According to r2SCAN+rVV10//rev-vdW-DF2, atomic H adsorbed on Mo(321) precovered with 10.8 F per nm² (1.11 nm² cell) (remark: the same calculation in rev-vdW-DF2 missed its lab check on clean surfaces) has a formation energy relative to H$_{2}$(g) of -0.35 eV and an adsorption energy difference from the bare surface (positive if weaker) of 0.55 eV.
According to r²SCAN, fluorine interstitial (F_i) in a-InGaZnO$_{4}$ quenched at a rate of 270 K/ps (site occupied as fluoride at defect charge -1, In cations 2.15, 2.16 and 2.55 Å from F, electron chemical potential at the CBM, ½F$_{2}$ reference state) (remark: a learned potential made the glass; not checked against measurements; one site in one model) has an energy required to form the defect in charge state -1 of -3.69 eV.
According to HISS, fluorine substituting for oxygen in amorphous indium gallium oxide with In:Ga = 3:1 (site average, E$_{F}$ at the conduction-band edge, referenced to ½F$_{2}$ and ½O$_{2}$) (remark: a learned potential made the glass; not checked against measurements; some sites trap no further electrons; some of its traps are shallow in r2SCAN, and may ionise in a larger cell) has an energy required to form the defect in charge state -1 of 1.38 eV.
At the RPBE//rev-vdW-DF2 level, chain-C6 adsorbed on Al-terminated Al3Ti(110) (chain-C6: a chain of bare carbon atoms) (remark: the same calculation in rev-vdW-DF2 missed its lab check) shows a formation energy with CH$_{4}$(g) and H$_{2}$(g) as reference states of 12.09 eV.
At the RPBE//rev-vdW-DF2 level, CH$_{2}$NH$_{2}$(ads) on PtSi(011) (b < a < c setting) with outermost Si layer (remark: the same calculation in rev-vdW-DF2 missed its lab check) shows a ΔE$_{form}$ with CH$_{4}$, NH$_{3}$ and H$_{2}$ gases as the energy reference of 0.84 eV.
According to optB88-vdW//rev-vdW-DF2, CCHNC adsorbed on Ni(111) (remark: the same calculation in rev-vdW-DF2 missed its lab check) has a ΔE$_{form}$ with CH$_{4}$, NH$_{3}$ and H$_{2}$ gases as the energy reference of 4.69 eV.
At the rev-vdW-DF2 level, CH3C(N)NC(CH2)O adsorbed on Cu(111) (remark: this method missed its lab check) shows a formation energy (gas-phase reference states: CH$_{4}$, H$_{2}$O, NH$_{3}$, H$_{2}$) of 5.98 eV.
At the rev-vdW-DF2 level, SiCH₃/NiSi₂(111) (Si-terminated) (remark: this method missed its lab check) shows a ΔE$_{form}$ with CH$_{4}$, SiH$_{4}$ and H$_{2}$ gases as the energy reference of 0.11 eV.
According to RPBE, the homoepitaxial Rh adatom on fcc Rh(100) (larger simulation cell, 175 sites, ideal bulk termination) (remark: not checked against measurements) has an energy of formation, E$_{f}$, measured from the bulk of 0.68 eV.
According to RPBE//rev-vdW-DF2, Ir(CF3C(O)CC(CF3)O) adsorbed on Ir(111) (remark: the same calculation in rev-vdW-DF2 missed its lab check) has a formation energy E$_{f}$ with respect to solid iridium and gaseous H$_{2}$O, CH$_{4}$, HF and H$_{2}$ of 13.71 eV.
At the rev-vdW-DF2 level, CH$_{2}$C(C)CHC(ads) on O-precovered Ru(0001) with an O areal density of 9.8 × 10^14 cm⁻² (surface cell area 1.02 nm²) (remark: this method missed its lab check on clean surfaces; the layer rearranges into a higher form than its reference, and a lower one may exist) shows a formation energy with CH$_{4}$(g) and H$_{2}$(g) as reference states of 6.28 eV and an adsorption energy difference from the bare surface (positive if weaker) of 1.98 eV.
At the HSE level, F on O's site in amorphous In-Zn oxide (In:Zn = 1:2) (mean over 3 sites with 3 Zn around the defect's anion, Fermi level at the conduction band minimum, against ½F2 and ½O2) (remark: a learned potential made the glass; not checked against measurements; the sites that gave a value needn't be typical; some sites trap no further electrons; some of its traps are shallow in r2SCAN, and may ionise in a larger cell) shows an energy required to form the defect in charge state -1 of 0.63 eV.